Simulation summary

r²SCAN run on tetragonal Ir3PdAl4 [P4/mmm] finished: volume = 13.6 Å³ per atom